fluorinated rutile TiO2(110), with 5.2 terminal F and 5.2 bridging F per nm², band of the Ti-F stretch of F bonded to Ti (mixed with the motion of the slab's own bonds; one mode per cell), lateral cell size 1.1 nm² | GGA-PBEsol (remark: not checked against measurements; one of several forms of this termination) | IR band intensity per simulation cell (electric field along the surface normal) 330 km/mol
Pd adatom on a free-standing 1H-NbS₂ monolayer containing a single top-layer S vacancy | RPBE on rev-vdW-DF2 geometries (remark: not checked against measurements; from below, a trap on the path costs more to leave) | through-sheet diffusion barrier from above, starting at the landing site 1.89 eV | E_b(bottom→top) through the sheet, referenced to the landing site 1.51 eV
the Σ99 (557)[1-10] symmetric tilt grain boundary in fcc Au | RPBE (remark: the same calculation in r2SCAN missed its lab check; a lower structure may exist; may depend on the cell's size) | grain boundary formation energy 0.231 J m-2
(2×1)-reconstructed Si(100) carrying one H on every dimer atom, etch step (*Ge)(*Si)(*SiH)SiF + HF(g) + H2O(g) → (*Si)(*SiH)SiF2 + *GeH + H2O(g) (HF breaking the Si-Ge back bond, with H2O as the proton's relay; Ge in place of one of the site's Si neighbours), lateral cell area of 1.18 nm² | RPBE//r2SCAN+rVV10 (remark: r2SCAN+rVV10 missed its lab check on barriers; a higher saddle may lie on the way; the saddle covers only a later part of the step) | intrinsic barrier from the adsorbed state 1.20 eV | transition-state energy relative to the separated reactants 1.15 eV
clean AlN(0001) slab with Al adatoms in 2×2 periodicity, reaction NH3(g) → NH2* + H* (dissociative adsorption; NH2 goes to the Al rest atom and H to the Al adatom) at an adatom and the nearest rest atom (bare Al and bare Al), periodic cell with a 1.00 nm² cross section | RPBE//r2SCAN+rVV10 (remark: not checked against measurements) | energy change on reactant adsorption (adsorbed minus separated) -1.40 eV | E(product) − E(separated reactants) -1.33 eV
gaseous BN, name: boron mononitride | ωB97X-D3(BJ) | B partial atomic charge (Hirshfeld) 0.26 e | N partial atomic charge (Hirshfeld) -0.26 e | Hirshfeld ρ_s(B) 1.16 | Hirshfeld ρ_s(N) 0.84
gaseous BiMe, name: methylbismuth | ωB97M-V//ωB97X-D3(BJ) | Bi(6p) character of the attached electron's orbital at the anion's equilibrium geometry 97 % | RMS radius of the excess-electron orbital in the relaxed anion 2.1 Å
the gas-phase dissociation CH2FCHF2⁻ (in loosely held pieces) → CHF2CH2 + F⁻, parent molecule: 1,1,2-trifluoroethane | ωB97M-V//ωB97X-D3(BJ) (remark: not checked against measurements; the ion is at best metastable) | energy change on dissociation at 0 K 0.96 eV